LDA on r2SCAN+rVV10 geometries run on free-standing (101) slab of polar orthorhombic (Pca21) HfO₂ with 16 cation layers, polar axis c, bare, faces named by its polarization as cut (remark: not checked against measurements) finished: energy of the crystal that it was cut from relative to the bulk monoclinic (P21/c) phase = 48.6 meV per cation
optB88-vdW//r2SCAN+rVV10 run on bare Ru(0001) surface, reaction AlEt3 → AlEt2* + Et* (AlEt3 = triethylaluminium) at a full inhibitor layer of aniline (bound by aniline → C6H6N* + ½ H2; 1.9 per nm²), less one molecule per cell,, 1.57 nm² cell (remark: not checked against measurements) finished: reaction energy (from the separated reactants to the adsorbed products) = -2.37 eV
RPBE//r2SCAN+rVV10 run on Cl-covered Cu(110) at a coverage of 2.8 Cl atoms/nm², starting from the clean surface, 0.72 nm² cell (remark: r2SCAN+rVV10 missed its lab check on level shifts) finished: work function = 5.12 eV, change in work function from the unmodified surface = 0.83 eV
HSE06 on r2SCAN geometries run on a-InGaZnO₄ obtained at a quenching rate of 3 K ps⁻¹, In atom (bonded to 6 O at 2.15 to 2.31 Å), defect-free, quenched sample 1 (remark: such values missed their lab check, which had only other elements; a learned potential made the glass; the sign means little, as η is near 1) finished: quadrupole coupling C_Q of ¹¹⁵In = -193 MHz
harmonic transition-state theory on optB88-vdW//rev-vdW-DF2 run on surface reaction SiCl₂I(ads) → SiClI(ads) + Cl(ads) on C49-TiSi₂(021) with Si termination (lattice parameters a < c < b) (remark: the same calculation in rev-vdW-DF2 missed its lab check on barriers; the barrier may be far too high, as the path may not begin at the reactant's lowest pose) finished: log10 of the backward rate constant in s⁻¹ (300 °C, per site at unit coverages) = 3.0
B2GP-PLYP-D3(BJ)//ωB97X-D3(BJ) run on dissociation of an isolated RuF₃(NH₂) molecule into RuF₂(NH₂) and F⁻ upon capture of a free electron (remark: not checked against measurements; a ground state's spin is unsure) finished: thermochemical threshold energy at 0 K = 0.06 eV
r2SCAN+rVV10 run on clean 2×1 two-atomic-layer Ge film on Si(001), reaction SiHCl3(g) → SiHCl2* + Cl* (dissociative adsorption; the two halves go to the two atoms of one dimer) at whichever two nearby dimer atoms give the lowest path (bare Ge and bare Ge), 2.36 nm² cell finished: length of the new Si-Ge bond in the product = 2.36 Å, length of the new Cl-Ge bond in the product = 2.20 Å
GGA-PBEsol run on α-quartz SiO2(0001) with 9.7 geminal silanols per nm², band of the Si-O stretch of OH bonded to Si (mixed with the motion of the slab's own bonds; the lower in wavenumber of 2 such; one mode per cell), 1.4 nm² cell (remark: not checked against measurements; less sure, as it couples to atoms that were held; rough, from few k-points) finished: infrared intensity (per cell, summed over both in-plane directions) = 1200 km/mol
r²SCAN run on amorphous mixed oxide of indium, gallium and zinc in the atomic proportions 3:1:1, In atom (bonded to 6 O; 3.42 Å from the defect) at interstitial H (charge -1; as a hydroxyl; nearest metals In at 2.7 Å, In at 2.8 Å, In at 2.9 Å, Ga at 2.9 Å and Zn at 3.1 Å) (remark: such values missed their lab check, which had only other elements; a learned potential made the glass; it may ionize in a larger cell; metals trap two of the electrons, and in HSE06 such forms are almost never as stable as charge +1; includes a lasting rearrangement of the glass) finished: quadrupole coupling C_Q of ¹¹⁵In = -143 MHz, field-gradient asymmetry η = 0.31
r2SCAN+rVV10 run on aluminum-doped HfO₂, monoclinic P21/c polymorph, 6.25% cation-site substitution, 1.56% of O sites vacant as compensation, clamped to the polar phase's (001) plane at +3% biaxial strain, in its own lowest orientation, one quasi-random Hf30Al2O63 cell (remark: not checked against measurements) finished: computed band gap (counting any defect levels) = 4.57 eV
DD-PBE0 on r2SCAN+rVV10 geometries run on rutile TiO2 with 1 Ce for Ti in 8 formula units, stress-free, space group Cm (remark: not checked against measurements; its symmetry isn't settled) finished: computed band gap = 3.20 eV
r2SCAN+rVV10 run on a 5-atom Rh cluster on bare TiC(100), lowest form found, unreacted with the surface (remark: this method missed its lab check; a larger cell may hold a lower, longer shape; rests on an intact structure that is metastable against reacting with the surface) finished: binding energy per atom against isolated adatoms (positive if bound) = 0.64 eV, energy to detach one atom as an isolated adatom = 0.85 eV, energy per atom relative to the bulk metal = 0.99 eV, binding energy per atom against free atoms (positive if bound) = 4.79 eV, energy to split into adsorbed clusters of 3 and 2 atoms = 0.97 eV
LAK on r2SCAN geometries run on amorphous mixed oxide of indium, gallium and zinc in the atomic proportions 1:3:6, H atom (of a hydroxyl; nearest O at 0.970 and 2.25 Å; its O has Zn at 1.97 Å (which has 4 O), In at 2.14 Å (5 O)) at interstitial H (charge +1; as a hydroxyl; nearest metals Zn at 2.5 Å, Zn at 2.5 Å, In at 2.7 Å, Ga at 2.9 Å and Zn at 3.0 Å) (remark: such values missed their lab check, which had only other elements; a learned potential made the glass; the structure isn't a minimum in HSE06) finished: quadrupole coupling C_Q of ²H = 0.287 MHz, field-gradient asymmetry η = 0.09
PBE0-D3(BJ)/SMD//B3LYP-D4 run on aqueous cleavage of the Si-F bond of Si(OSiH3)3-F (a cluster model of fluorinated SiO2) by OH⁻, 3 further explicit waters, etchant at 1 mol/L, associative path (remark: this method missed its lab check; the change with temperature is unreliable; rough, as its top isn't a saddle) finished: log10 of the Eyring rate per bond in s⁻¹ (80 °C, 1 mol/L of etchant) = 4.1
PBE0-D3(BJ)/SMD//B3LYP-D4 run on the aqueous reaction NH2OH + GeH2(GeH3)2 → GeH(GeH3)2(ONH2) + H2, undissociated molecules at 1 mol/L in pure water, no explicit solvent (remark: checked against only a few measurements) finished: Gibbs energy of reaction at 25 °C = 16.1 kJ/mol
r²SCAN run on intact O₂ molecule in the interstitial space of amorphous In–Ga–Zn oxide (In/Ga/Zn = 1/1/4), charge 0, as a triplet O2 molecule, with O bonded to Zn at 2.44 Å, and O bonded to no metal (remark: a learned potential made the glass) finished: O-O bond length = 1.216 Å, highest harmonic wavenumber of the defect's atoms, with the host held = 1470 cm-1, mean Bader charge of that O = -0.10 e
r2SCAN ΔSCF run on corundum (aluminum oxide), F_O–V_Al pair, charge -2, atom: Al with 5 O at 1.84 to 1.93 Å and 1 F at 2.09 Å, 2.1 Å from the defect (remark: such values missed their lab check, which had only other elements) finished: core-level Al 2p binding-energy shift (relative to the perfect crystal) = -0.73 eV, initial-state part of the Al 2p shift (relative to the perfect crystal) = -0.80 eV, final-state (screening) part of the Al 2p shift (relative to the perfect crystal) = 0.07 eV
transition-state theory on r2SCAN+rVV10 run on B/P co-doped amorphous silica (3 B and 2 P per 14 Si, Si₂₈B₆P₄O₇₅ supercell), one triplet O2 molecule, at one cell's bottleneck, in a ring of 5 Si, 1 B, 1 P and 7 O atoms, centred 2.21 Å from the nearest atom of the undisturbed glass, closest contact O to B 2.46 Å (remark: not checked against measurements; the glass is a bond-switching model; the search can miss sites where the gas takes an electron or reacts; uncertain by an order of magnitude or more; a real film may be far more permeable) finished: log10 of the permeability in mol/(m s Pa) (that cell's, dilute gas, 25 °C) = -22.2, log10 of the permeability in mol/(m s Pa) (that cell's, dilute gas, 200 °C) = -19.6, log10 of the permeability in mol/(m s Pa) (that cell's, dilute gas, 400 °C) = -18.2, log10 of the permeability in mol/(m s Pa) (that cell's, dilute gas, 900 °C) = -16.7
r2SCAN + T-matrix and Boltzmann transport run on zincblende aluminum arsenide, Hf_Al, charge +1, no free-carrier scattering (remark: this method missed its lab check on dopants that give free carriers; the defect's scattering is probably a little low) finished: threshold defect concentration (lowering the lattice thermal conductivity at 300 K by 10%) = 1.5e+18 cm⁻³, threshold defect concentration (lowering the lattice thermal conductivity at 300 K by 50%) = 2.5e+19 cm⁻³
optB88-vdW//rev-vdW-DF2 run on the reaction Al(C2H5)3* + TaCl5* → Al(C2H5)3Cl* + TaCl4* on Al-terminated Al3Ta(110) (remark: this method puts whole depositions too far uphill; the program warned about an electronic state) finished: reaction energy (each species adsorbed separately) = -0.81 eV
r2SCAN+rVV10 run on MFM capacitor at V = 0 (film: Pca21 HfO₂ (001), both electrodes: NbN (111) with Nb termination), 8 cation planes thick, rock-salt NbN strained to fit the film, abrupt single-domain model, polarization counted from cubic fluorite, at the interface that the polarization points toward (remark: not checked against measurements) finished: areal density of contacts from the film's O to the electrode's Nb = 10.2 per nm², shortest length of contacts from the film's O to the electrode's Nb = 2.09 Å, mean length of contacts from the film's O to the electrode's Nb = 2.19 Å, areal density of contacts from the film's Hf to the electrode's Nb = 29.3 per nm², shortest length of contacts from the film's Hf to the electrode's Nb = 2.90 Å, mean length of contacts from the film's Hf to the electrode's Nb = 3.33 Å
HSE06 ΔSCF run on (001)Si/SiO₂ structure (model no. 2), O atom (bonded to 1 H at 0.98 Å and 2 Si at 1.77 to 1.78 Å; bonded to the added H; 4.8 Å into the amorphous SiO2 from the interface) at interstitial H (charge +1; 5.4 Å into the amorphous SiO2 from the interface) in a stack (remark: atoms' shifts narrowly missed their lab check; one small model of the interface) finished: core-level O 1s binding-energy shift (relative to the mean line inside the amorphous SiO2 without the defect) = 3.98 eV
rev-vdW-DF2 on r2SCAN+rVV10 geometries run on isolated Rh atom on free-standing monolayer 1H-MoS₂ containing a tilt grain boundary of misorientation angle 21.8° made of 5- and 7-membered rings with Mo-Mo homoelemental bonds (remark: the same calculation in r2SCAN+rVV10 missed its lab check) finished: binding energy (at its deepest site, against the free atom, positive if bound) = 5.36 eV, energy relative to the free atom (at the transition state for passing through) = -3.89 eV, energy relative to an adatom on the pristine sheet (at its deepest site) = -2.07 eV, energy relative to an adatom on the pristine sheet (at the transition state for passing through) = -0.60 eV
rev-vdW-DF2//r2SCAN+rVV10 run on initially bare bixbyite In2O3(111), after replacing 3.4 O per nm² by S, reaction O(surface) + 1/2 S2(g) → S(surface) + 1/2 O2(g), 1.78 nm² cell (remark: not checked against measurements) finished: mean reaction energy (from zero up to this coverage) = 0.53 eV